[r2SCAN+rVV10] LiGdHg7Zn7Se8S8 (space group Cm), (010) surface plane: surface energy = 0.5 J/m²
[r2SCAN+rVV10] Sr2ZnGe2OSe6 (space group P-42_1m), (111) surface plane: surface energy = 0.6 J/m²
[r2SCAN+rVV10] PbMgI4 (space group P2/m), (100) surface plane: surface energy = 0.1 J/m²
[r²SCAN] ZnBePN3 (space group Cc), (100) surface: surface energy = 1.4 J/m²
[r2SCAN+rVV10] WHg7As7P6 (space group R3), (01-15) surface plane (remark: perhaps lowered by a distortion): surface energy = 0.3 J/m²
[r²SCAN] CaAl4 (space group I4/mmm), (110) surface: surface energy = 0.8 J/m²
[r²SCAN] ZnIr2S4 (space group Fd-3m), (111) surface plane: surface energy = 1.2 J/m²
[r²SCAN] Ba3O2(O2) (space group P6_3mc), (21-30) surface plane: surface energy = 0.5 J/m²
[r²SCAN] AcAl3 (space group Cmcm), (100) surface plane: surface energy = 1.1 J/m²
[r2SCAN+U] Al3VO6 (space group P-1), (10-2) surface plane: surface energy = 1.7 J/m²
[r²SCAN] Fe6CoGe (space group R-3m), (0001) surface: surface energy = 2.0 J/m²
[r2SCAN+rVV10] LaAlN2 (space group P3_121), (10-12) surface plane: surface energy = 2.0 J/m²
[r²SCAN] monazite-type NdVO4, (100) surface plane: surface energy = 0.6 J/m²
[r²SCAN] HfZr2Ge (space group P42/n), (111) surface: surface energy = 1.9 J/m²
[r²SCAN] SrLa6ThZr6N14 (space group R-3), (2-1-13) surface plane: surface energy = 1.1 J/m²
[r²SCAN] HfIn (space group Cmcm), (061) surface plane: surface energy = 1.3 J/m²
[r²SCAN] Pd3S (space group Cmcm), (112) surface plane: surface energy = 1.0 J/m²
[r²SCAN] BN (space group R3m), (10-11) surface plane (remark: may be polar): surface energy = 3.4 J/m²
[r2SCAN+rVV10] Ru2ZnSn (space group Fm-3m), (210) surface plane: surface energy = 2.2 J/m²
[r²SCAN] Nb3Co2NiSi3 (space group Pnma), (121) surface plane: surface energy = 2.7 J/m²
[r²SCAN] MgPd8Sb2 (space group Immm), (001) surface plane: surface energy = 1.2 J/m²
[r2SCAN+rVV10] CsLa3SnTe3 (space group P2/m), (101) surface plane: surface energy = 0.5 J/m²
[r²SCAN] Tb4Zr2N5 (space group P-3m1), (01-13) surface: surface energy = 1.2 J/m²
[r²SCAN] Ta3NbSi2 (space group Cmmm), (001) surface: surface energy = 2.9 J/m²